[PBEsol on HSE06 geometries] a-SiO2/a-InGaZnO4 stack (model 2), O vacancy with added NH (charge 0; 6.3 Å into the amorphous SiO2 from the interface; nearest its centre are H at 0.5 Å, N at 0.5 Å and Si at 1.9 Å) in a stack (remark: atoms' shifts narrowly missed their lab check; one small model of the interface): defect-induced O 1s core-level binding-energy shift without final-state effects, for an individual atom 3.1 Å from the defect centre = -0.01 eV, defect-induced Si 2p core-level binding-energy shift without final-state effects, for an individual atom 3.1 Å from the defect centre = -0.01 eV, defect-induced O 1s core-level binding-energy shift without final-state effects, for an individual atom 3.2 Å from the defect centre = 0.00 eV, defect-induced Si 2p core-level binding-energy shift without final-state effects, for an individual atom 3.2 Å from the defect centre = -0.01 eV, defect-induced initial-state O 1s binding-energy shift averaged over 2 atoms 3.3 Å from the defect center = -0.02 eV, defect-induced Si 2p core-level binding-energy shift without final-state effects, for an individual atom 3.5 Å from the defect centre = -0.06 eV
[PBEsol on HSE06 geometries] SiO2-covered 4H-SiC(1-100), interstitial H (charge -1; 0.6 Å into the amorphous SiO2 from the interface; nearest its centre are H at 0.0 Å, O at 1.0 Å and C at 1.9 Å) in a stack (remark: atoms' shifts narrowly missed their lab check; one small model of the interface; the H stays a proton, with its electrons on the stack's own atoms): defect-induced O 1s XPS binding energy shift in the initial-state approximation for the one atom of the lower-valued of 2 types located 3.3 Å from the center of the defect = -1.04 eV, defect-induced initial-state O 1s binding-energy shift for one atom 3.3 Å from the defect center (higher-valued of 2 site types at that distance) = -0.43 eV, defect-induced Si 2p core-level binding-energy shift without final-state effects, for an individual atom 3.4 Å from the defect centre = -0.42 eV
[PBEsol on r2SCAN geometries] amorphous Al2O3 film with TiN(001) top and bottom electrodes and 5.2 × 10¹⁴ cm⁻² of extra oxygen, N vacancy (in the electrode's outer plane; nearest its centre are O at 0.1 Å, Ti at 2.1 Å and Ti at 2.2 Å) in a stack (remark: atoms' shifts narrowly missed their lab check; one small model of the interface; the stack has a lower, rebuilt form; includes a wider rearrangement of the stack; atoms move off their sites): defect-induced O 1s XPS binding energy shift in the initial-state approximation for the one atom of the lower-valued of 2 types located 3.0 Å from the center of the defect = 0.20 eV, defect-induced initial-state O 1s binding-energy shift for one atom 3.0 Å from the defect center (higher-valued of 2 site types at that distance) = 1.90 eV
[PBEsol on HSE06 geometries] La-doped HfO2/SiO2 on Si(001), Si dangling bond (backed by three Si) (charge -1; 0.4 Å into the Si from the Si/SiO2 interface at the channel's lower face; nearest its centre are Si at 0.0 Å, Si at 2.3 Å and Si at 2.4 Å) in a stack (remark: atoms' shifts narrowly missed their lab check; one small model of the interface): defect-induced O 1s XPS binding energy shift in the initial-state approximation for the one atom of the lower-valued of 2 types located 3.5 Å from the center of the defect = -0.38 eV, defect-induced initial-state O 1s binding-energy shift for one atom 3.5 Å from the defect center (higher-valued of 2 site types at that distance) = -0.19 eV, defect-induced Si 2p core-level binding-energy shift without final-state effects, for an individual atom 3.6 Å from the defect centre = -0.32 eV, defect-induced O 1s core-level binding-energy shift without final-state effects, for an individual atom 3.6 Å from the defect centre = -0.24 eV, defect-induced O 1s core-level binding-energy shift without final-state effects, for an individual atom 3.7 Å from the defect centre = -0.21 eV, defect-induced initial-state Si 2p binding-energy shift averaged over 2 atoms 3.7 Å from the defect center = -0.35 eV
[PBEsol on HSE06 geometries] monoclinic HfO2(001) film on an amorphous SiO2 substrate, O vacancy with 2 La in place of 2 Hf beside it (charge 0; 0.9 Å into the monoclinic HfO2 from the interface; nearest its centre are La at 1.9 Å, La at 2.0 Å and O at 2.1 Å) in a stack (remark: atoms' shifts narrowly missed their lab check; one small model of the interface; includes a wider rearrangement of the stack): defect-induced O 1s XPS binding energy shift in the initial-state approximation for the one atom of the lower-valued of 2 types located 3.0 Å from the center of the defect = -0.01 eV, defect-induced initial-state O 1s binding-energy shift for one atom 3.0 Å from the defect center (higher-valued of 2 site types at that distance) = 0.50 eV, defect-induced Si 2p core-level binding-energy shift without final-state effects, for an individual atom 3.0 Å from the defect centre = -0.37 eV, defect-induced O 1s XPS binding energy shift in the initial-state approximation for the one atom of the lower-valued of 2 types located 3.3 Å from the center of the defect = -0.27 eV, defect-induced initial-state O 1s binding-energy shift for one atom 3.3 Å from the defect center (higher-valued of 2 site types at that distance) = 0.01 eV, defect-induced Si 2p core-level binding-energy shift without final-state effects, for an individual atom 3.4 Å from the defect centre = 0.21 eV
[PBEsol on HSE06 geometries] amorphous Al2O3 on amorphous InGaZnO4, Sn on Ga's site with added H (charge +2; 0.5 Å into the amorphous InGaZnO4 from the interface; nearest its centre are O at 0.9 Å, H at 1.2 Å and Sn at 1.3 Å) in a stack (remark: atoms' shifts narrowly missed their lab check; one small model of the interface; includes a wider rearrangement of the stack; atoms move off their sites): defect-induced initial-state O 1s binding-energy shift for one atom 2.8 Å from the defect center (higher-valued of 2 site types at that distance) = 0.02 eV, defect-induced O 1s core-level binding-energy shift without final-state effects, for an individual atom 2.9 Å from the defect centre = 0.06 eV, defect-induced O 1s core-level binding-energy shift without final-state effects, for an individual atom 3.0 Å from the defect centre = 0.41 eV, defect-induced Al 2p XPS binding energy shift in the initial-state approximation for the one atom of the lower-valued of 2 types located 3.4 Å from the center of the defect = -0.19 eV, defect-induced initial-state Al 2p binding-energy shift for one atom 3.4 Å from the defect center (higher-valued of 2 site types at that distance) = 0.20 eV, defect-induced O 1s core-level binding-energy shift without final-state effects, for an individual atom 3.4 Å from the defect centre = 0.08 eV
[PBEsol on HSE06 geometries] SiO2 on Si(001), O dangling bond (backed by one Si) (charge -1; 4.0 Å into the amorphous SiO2 from the interface; nearest its centre are O at 0.0 Å, Si at 1.6 Å and Si at 1.8 Å) in a stack (remark: atoms' shifts narrowly missed their lab check; one small model of the interface): defect-induced O 1s core-level binding-energy shift without final-state effects, for an individual atom 3.8 Å from the defect centre = -0.67 eV
[PBEsol on HSE06 geometries] a-HfO2/a-InGaZn4O7 stack, O vacancy with 2 N in place of 2 O beside it (charge +2; 0.8 Å into the amorphous InGaZn4O7 from the interface; nearest its centre are N at 0.4 Å, N at 1.1 Å and Hf at 2.0 Å) in a stack (remark: atoms' shifts narrowly missed their lab check; one small model of the interface; includes a wider rearrangement of the stack; atoms move off their sites): defect-induced initial-state O 1s binding-energy shift for one atom 2.9 Å from the defect center (higher-valued of 2 site types at that distance) = 1.22 eV, defect-induced O 1s core-level binding-energy shift without final-state effects, for an individual atom 3.2 Å from the defect centre = 0.71 eV, defect-induced Zn 2p core-level binding-energy shift without final-state effects, for an individual atom 3.3 Å from the defect centre = 0.42 eV, initial-state O 1s binding-energy shift caused by the defect (one atom 3.4 Å from the defect's centre, the 5th highest in value of 5 sorts there) = 0.17 eV, initial-state O 1s binding-energy shift caused by the defect (one atom 3.4 Å from the defect's centre, the 4th highest in value of 5 sorts there) = 0.37 eV, defect-induced ΔE_B(O 1s) (initial state, one atom 3.4 Å from the defect center, 3rd highest of 5 distinct values there) = 0.43 eV
[PBEsol on r2SCAN geometries] monoclinic HfO2(010) between W(110) electrodes with 5.6 more O per nm², Al on W's site (in the electrode's outer plane; nearest its centre are Al at 0.0 Å, O at 1.9 Å and W at 2.7 Å) in a stack (remark: atoms' shifts narrowly missed their lab check; one small model of the interface): defect-induced O 1s core-level binding-energy shift without final-state effects, for an individual atom 1.9 Å from the defect centre = -0.09 eV, defect-induced W 4f XPS binding energy shift in the initial-state approximation for the one atom of the lower-valued of 2 types located 2.7 Å from the center of the defect = -0.21 eV, defect-induced initial-state W 4f binding-energy shift for one atom 2.7 Å from the defect center (higher-valued of 2 site types at that distance) = -0.02 eV, defect-induced W 4f XPS binding energy shift in the initial-state approximation for the one atom of the lower-valued of 2 types located 2.8 Å from the center of the defect = -0.20 eV, change in W 4f binding energy on introducing the defect (initial-state model, 2-atom average for the higher-valued of 2 kinds of site 2.8 Å from the defect centre) = -0.01 eV, defect-induced W 4f core-level binding-energy shift without final-state effects, for an individual atom 2.9 Å from the defect centre = -0.09 eV
[PBEsol on HSE06 geometries] a-ZrO2/a-Al2O3 stack, O vacancy (charge +2; 0.3 Å into the amorphous Al2O3 from the interface; nearest its centre are O at 0.2 Å, Al at 1.7 Å and Zr at 2.1 Å) in a stack (remark: atoms' shifts narrowly missed their lab check; one small model of the interface; includes a wider rearrangement of the stack; atoms move off their sites; the defect has rebonded away from its first site): defect-induced O 1s core-level binding-energy shift without final-state effects, for an individual atom 2.7 Å from the defect centre = 0.00 eV, defect-induced O 1s core-level binding energy shift (initial-state approximation, mean of 2 atoms at 2.9 Å from the defect centre, lower-valued of 2 groups there) = 0.01 eV, defect-induced initial-state O 1s binding-energy shift for one atom 2.9 Å from the defect center (higher-valued of 2 site types at that distance) = 0.23 eV, defect-induced O 1s XPS binding energy shift in the initial-state approximation for the one atom of the lower-valued of 2 types located 3.2 Å from the center of the defect = 0.12 eV, defect-induced initial-state O 1s binding-energy shift for one atom 3.2 Å from the defect center (higher-valued of 2 site types at that distance) = 0.85 eV, defect-induced O 1s core-level binding-energy shift without final-state effects, for an individual atom 3.3 Å from the defect centre = 0.13 eV
[PBEsol on HSE06 geometries] amorphous HfO2 on amorphous Al2O3, O vacancy (charge 0; 0.3 Å into the amorphous Al2O3 from the interface; nearest its centre are Al at 1.6 Å, Hf at 1.8 Å and Hf at 2.1 Å) in a stack (remark: atoms' shifts narrowly missed their lab check; one small model of the interface): defect-induced O 1s core-level binding-energy shift without final-state effects, for an individual atom 3.5 Å from the defect centre = -0.07 eV, defect-induced Hf 4f core-level binding-energy shift without final-state effects, for an individual atom 3.5 Å from the defect centre = -0.04 eV, defect-induced Al 2p core-level binding-energy shift without final-state effects, for an individual atom 3.6 Å from the defect centre = 0.06 eV
[PBEsol on HSE06 geometries] orthorhombic Hf0.5Zr0.5O2(100) on amorphous SiO2, O vacancy (charge +2; 2.1 Å into the amorphous SiO2 from the interface; nearest its centre are Si at 2.1 Å, Si at 2.1 Å and O at 2.2 Å) in a stack (remark: atoms' shifts narrowly missed their lab check; one small model of the interface; the alloy is an ordered stand-in; includes a wider rearrangement of the stack): defect-induced initial-state O 1s binding-energy shift averaged over 2 atoms 4.1 Å from the defect center = 0.40 eV, defect-induced Zr 3d core-level binding-energy shift without final-state effects, for an individual atom 4.2 Å from the defect centre = -0.32 eV, defect-induced Hf 4f core-level binding-energy shift without final-state effects, for an individual atom 4.3 Å from the defect centre = 0.22 eV, defect-induced O 1s core-level binding-energy shift without final-state effects, for an individual atom 4.3 Å from the defect centre = 0.95 eV
[PBEsol on r2SCAN geometries] amorphous HfO2 film with TiN(001) top and bottom electrodes and 5.2 × 10¹⁴ cm⁻² of extra oxygen, H on O's site (2.6 Å into the amorphous HfO2 from the electrode's outer plane; nearest its centre are H at 0.0 Å, O at 1.0 Å and O at 1.9 Å) in a stack (remark: atoms' shifts narrowly missed their lab check; one small model of the interface; the stack has a lower, rebuilt form; atoms move off their sites): defect-induced initial-state O 1s binding-energy shift averaged over 2 atoms 2.8 Å from the defect center = 0.16 eV, defect-induced Hf 4f core-level binding-energy shift without final-state effects, for an individual atom 2.8 Å from the defect centre = -0.10 eV, defect-induced O 1s core-level binding-energy shift without final-state effects, for an individual atom 3.0 Å from the defect centre = 0.21 eV, defect-induced N 1s core-level binding-energy shift without final-state effects, for an individual atom 3.1 Å from the defect centre = 0.29 eV, defect-induced N 1s core-level binding-energy shift without final-state effects, for an individual atom 3.3 Å from the defect centre = 0.13 eV, defect-induced initial-state O 1s binding-energy shift averaged over 2 atoms 3.3 Å from the defect center = 0.12 eV
[PBEsol on HSE06 geometries] a-Al2O3/a-SiO2 stack, O vacancy (charge +2; 5.9 Å into the amorphous SiO2 from the interface; nearest its centre are O at 2.4 Å, Si at 2.5 Å and Si at 2.6 Å) in a stack (remark: atoms' shifts narrowly missed their lab check; one small model of the interface): defect-induced O 1s core-level binding-energy shift without final-state effects, for an individual atom 2.4 Å from the defect centre = 3.32 eV, defect-induced Si 2p core-level binding-energy shift without final-state effects, for an individual atom 2.5 Å from the defect centre = 2.97 eV, defect-induced Si 2p core-level binding-energy shift without final-state effects, for an individual atom 2.6 Å from the defect centre = 2.98 eV, defect-induced O 1s core-level binding-energy shift without final-state effects, for an individual atom 2.7 Å from the defect centre = 3.15 eV, defect-induced initial-state O 1s binding-energy shift averaged over 2 atoms 2.8 Å from the defect center = 3.08 eV, defect-induced O 1s core-level binding-energy shift without final-state effects, for an individual atom 3.2 Å from the defect centre = 1.37 eV
[PBEsol on HSE06 geometries] SiO2 on Si0.5Ge0.5(001) pseudomorphic to Si, O vacancy with added N (charge -1; 0.1 Å into the Si0.5Ge0.5 from the interface; nearest its centre are N at 0.0 Å, Si at 1.6 Å and Si at 1.6 Å) in a stack (remark: atoms' shifts narrowly missed their lab check; one small model of the interface; the alloy is an ordered stand-in; includes a wider rearrangement of the stack; atoms move off their sites): defect-induced O 1s core-level binding-energy shift without final-state effects, for an individual atom 3.3 Å from the defect centre = -0.33 eV, defect-induced Ge 2p core-level binding-energy shift without final-state effects, for an individual atom 3.3 Å from the defect centre = -0.48 eV, defect-induced Si 2p core-level binding-energy shift without final-state effects, for an individual atom 3.4 Å from the defect centre = -0.37 eV, defect-induced Ge 2p core-level binding-energy shift without final-state effects, for an individual atom 3.5 Å from the defect centre = -0.08 eV, defect-induced Si 2p XPS binding energy shift in the initial-state approximation for the one atom of the lower-valued of 2 types located 3.9 Å from the center of the defect = -0.22 eV, defect-induced initial-state Si 2p binding-energy shift for one atom 3.9 Å from the defect center (higher-valued of 2 site types at that distance) = -0.14 eV
[PBEsol on HSE06 geometries] Al2O3 on the cation-terminated In0.5Ga0.5As(001) surface, O vacancy (charge +2; 3.3 Å into the amorphous Al2O3 from the interface; nearest its centre are Al at 2.2 Å, O at 2.5 Å and Al at 2.5 Å) in a stack (remark: atoms' shifts narrowly missed their lab check; one small model of the interface; the alloy is an ordered stand-in): defect-induced initial-state O 1s binding-energy shift for one atom 2.7 Å from the defect center (higher-valued of 2 site types at that distance) = 1.44 eV, defect-induced O 1s core-level binding-energy shift without final-state effects, for an individual atom 2.8 Å from the defect centre = 0.32 eV, defect-induced Al 2p core-level binding-energy shift without final-state effects, for an individual atom 2.8 Å from the defect centre = 0.34 eV, defect-induced ΔE_B(O 1s) (initial state, one atom 2.9 Å from the defect center, 3rd highest of 3 distinct values there) = 0.49 eV, defect-induced initial-state O 1s binding-energy shift for one atom 2.9 Å from the defect center (2nd highest value among 3 site types at that distance) = 0.59 eV, defect-induced chemical shift of the oxygen 1s binding energy (initial state, one atom, highest value among 3 environments at 2.9 Å from the defect centre) = 0.65 eV
[PBEsol on HSE06 geometries] SiO2 on Si0.75Ge0.25(001) strained to Si, Si dangling bond (backed by three Si) with As in place of the Si (charge 0; 0.6 Å into the Si0.75Ge0.25 from the interface; nearest its centre are As at 0.0 Å, Si at 2.4 Å and Si at 2.4 Å) in a stack (remark: atoms' shifts narrowly missed their lab check; one small model of the interface; the alloy is an ordered stand-in): defect-induced O 1s core-level binding-energy shift without final-state effects, for an individual atom 3.9 Å from the defect centre = -0.02 eV, defect-induced initial-state Si 2p binding-energy shift averaged over 2 atoms 3.9 Å from the defect center = 0.01 eV, defect-induced Si 2p core-level binding-energy shift without final-state effects, for an individual atom 4.0 Å from the defect centre = 0.01 eV, defect-induced O 1s core-level binding-energy shift without final-state effects, for an individual atom 4.0 Å from the defect centre = -0.02 eV, defect-induced Si 2p core-level binding-energy shift without final-state effects, for an individual atom 4.1 Å from the defect centre = 0.01 eV, defect-induced O 1s core-level binding-energy shift without final-state effects, for an individual atom 4.1 Å from the defect centre = 0.00 eV
[PBEsol on r2SCAN geometries] amorphous Al2O3 layer between (110)-oriented molybdenum electrodes with an additional 6.2 oxygen atoms per square nanometre, Nb on Al's site (2.1 Å into the amorphous Al2O3 from the electrode's outer plane; nearest its centre are Nb at 0.0 Å, O at 2.0 Å and O at 2.0 Å) in a stack (remark: atoms' shifts narrowly missed their lab check; one small model of the interface; the stack has a lower, rebuilt form): defect-induced O 1s XPS binding energy shift in the initial-state approximation for the one atom of the lower-valued of 2 types located 2.0 Å from the center of the defect = 0.29 eV, defect-induced initial-state O 1s binding-energy shift for one atom 2.0 Å from the defect center (higher-valued of 2 site types at that distance) = 0.50 eV, defect-induced ΔE_B(O 1s) (initial state, one atom 2.1 Å from the defect center, 3rd highest of 3 distinct values there) = -0.03 eV, defect-induced initial-state O 1s binding-energy shift for one atom 2.1 Å from the defect center (2nd highest value among 3 site types at that distance) = 0.18 eV, defect-induced chemical shift of the oxygen 1s binding energy (initial state, one atom, highest value among 3 environments at 2.1 Å from the defect centre) = 0.31 eV, defect-induced Mo 3d core-level binding-energy shift without final-state effects, for an individual atom 2.7 Å from the defect centre = -0.17 eV
[PBEsol on HSE06 geometries] Al2O3/GaN(0001) interface, O vacancy (charge +2; 0.8 Å into the amorphous Al2O3 from the interface at the Ga face (0001) of GaN; nearest its centre are O at 1.5 Å, Al at 1.8 Å and O at 1.9 Å) in a stack (remark: atoms' shifts narrowly missed their lab check; one small model of the interface; the glass has partly ordered; includes a wider rearrangement of the stack): defect-induced O 1s core-level binding-energy shift without final-state effects, for an individual atom 2.9 Å from the defect centre = 0.40 eV, defect-induced O 1s XPS binding energy shift in the initial-state approximation for the one atom of the lower-valued of 2 types located 3.0 Å from the center of the defect = 0.75 eV, defect-induced initial-state O 1s binding-energy shift for one atom 3.0 Å from the defect center (higher-valued of 2 site types at that distance) = 1.11 eV, defect-induced N 1s core-level binding-energy shift without final-state effects, for an individual atom 3.0 Å from the defect centre = 1.05 eV, defect-induced Ga 2p core-level binding-energy shift without final-state effects, for an individual atom 3.1 Å from the defect centre = 1.32 eV, defect-induced O 1s core-level binding-energy shift without final-state effects, for an individual atom 3.2 Å from the defect centre = 0.99 eV
[PBEsol on HSE06 geometries] amorphous Al2O3 on amorphous InGaZn4O7, C on O's site with added H (charge 0; spin moment 1 μB; 1.4 Å into the amorphous InGaZn4O7 from the interface; nearest its centre are C at 1.5 Å, H at 1.5 Å and O at 1.7 Å) in a stack (remark: atoms' shifts narrowly missed their lab check; one small model of the interface; includes a wider rearrangement of the stack; a lower structure may be missing): defect-induced O 1s core-level binding-energy shift without final-state effects, for an individual atom 1.7 Å from the defect centre = 1.72 eV, defect-induced Zn 2p core-level binding-energy shift without final-state effects, for an individual atom 1.8 Å from the defect centre = 1.24 eV, defect-induced Zn 2p core-level binding-energy shift without final-state effects, for an individual atom 2.2 Å from the defect centre = 0.27 eV, defect-induced Zn 2p core-level binding-energy shift without final-state effects, for an individual atom 2.4 Å from the defect centre = 0.46 eV, defect-induced Zn 2p core-level binding-energy shift without final-state effects, for an individual atom 2.6 Å from the defect centre = 0.73 eV, defect-induced O 1s XPS binding energy shift in the initial-state approximation for the one atom of the lower-valued of 2 types located 2.7 Å from the center of the defect = -0.07 eV
[PBEsol on HSE06 geometries] Si4O5N2 on (001)-oriented Si, interstitial H (charge -1; 4.2 Å into the amorphous Si4O5N2 from the interface; nearest its centre are H at 0.0 Å, Si at 1.5 Å and H at 1.6 Å) in a stack (remark: atoms' shifts narrowly missed their lab check; one small model of the interface): defect-induced O 1s core-level binding-energy shift without final-state effects, for an individual atom 3.5 Å from the defect centre = -0.31 eV, defect-induced O 1s core-level binding-energy shift without final-state effects, for an individual atom 3.6 Å from the defect centre = -0.59 eV, defect-induced initial-state Si 2p binding-energy shift averaged over 2 atoms 3.7 Å from the defect center = -1.14 eV, defect-induced Si 2p core-level binding-energy shift without final-state effects, for an individual atom 3.9 Å from the defect centre = -0.54 eV, defect-induced Si 2p core-level binding-energy shift without final-state effects, for an individual atom 4.2 Å from the defect centre = -0.78 eV, defect-induced N 1s core-level binding-energy shift without final-state effects, for an individual atom 4.2 Å from the defect centre = -0.54 eV
[PBEsol on r2SCAN geometries] o-Hf0.5Zr0.5O2 layer with TiN(111) contacts on both sides and a surplus of 5.6 O atoms per nm², La on Hf's site (2.8 Å into the orthorhombic Hf0.5Zr0.5O2 from the electrode's outer plane that the polarization points towards; nearest its centre are La at 0.0 Å, O at 2.2 Å and O at 2.3 Å) in a stack (remark: atoms' shifts narrowly missed their lab check; one small model of the interface; the oxide has a head-to-head domain wall): defect-induced O 1s core-level binding-energy shift without final-state effects, for an individual atom 3.5 Å from the defect centre = -0.11 eV, defect-induced Zr 3d core-level binding-energy shift without final-state effects, for an individual atom 3.5 Å from the defect centre = -0.26 eV, defect-induced O 1s core-level binding-energy shift without final-state effects, for an individual atom 3.6 Å from the defect centre = -0.09 eV, defect-induced Hf 4f core-level binding-energy shift without final-state effects, for an individual atom 3.7 Å from the defect centre = -0.03 eV
[PBEsol on r2SCAN geometries] m-ZrO2(010) with TiN(001) top and bottom electrodes and 5.5 additional O atoms per nm², O vacancy (2.0 Å into the monoclinic ZrO2(010) from the electrode's outer plane; nearest its centre are O at 0.9 Å, Zr at 2.1 Å and Ti at 2.2 Å) in a stack (remark: atoms' shifts narrowly missed their lab check; one small model of the interface; includes a wider rearrangement of the stack; atoms move off their sites; the defect has rebonded away from its first site): defect-induced O 1s core-level binding-energy shift without final-state effects, for an individual atom 2.9 Å from the defect centre = 0.05 eV, defect-induced O 1s XPS binding energy shift in the initial-state approximation for the one atom of the lower-valued of 2 types located 3.2 Å from the center of the defect = -0.14 eV, defect-induced initial-state O 1s binding-energy shift for one atom 3.2 Å from the defect center (higher-valued of 2 site types at that distance) = 0.11 eV, defect-induced N 1s core-level binding-energy shift without final-state effects, for an individual atom 3.4 Å from the defect centre = 0.24 eV, defect-induced Ti 2p core-level binding-energy shift without final-state effects, for an individual atom 3.4 Å from the defect centre = 0.09 eV
[PBEsol on HSE06 geometries] SiO2-covered Si3N4, O vacancy (charge -1; spin moment 1 μB; 2.7 Å into the amorphous SiO2 from the interface; nearest its centre are Si at 1.7 Å, Si at 1.7 Å and O at 2.6 Å) in a stack (remark: atoms' shifts narrowly missed their lab check; one small model of the interface): defect-induced initial-state O 1s binding-energy shift for one atom 3.7 Å from the defect center (higher-valued of 2 site types at that distance) = -0.52 eV, defect-induced O 1s core-level binding-energy shift without final-state effects, for an individual atom 3.8 Å from the defect centre = -0.89 eV, defect-induced Si 2p core-level binding-energy shift without final-state effects, for an individual atom 3.8 Å from the defect centre = -0.49 eV